Simulation summary

With DFT (r2SCAN), we obtain for the (010) surface plane of La2Pd4Cu3 intermetallic (Cmce, No. 64) a γ_surf of 1.2 J/m2.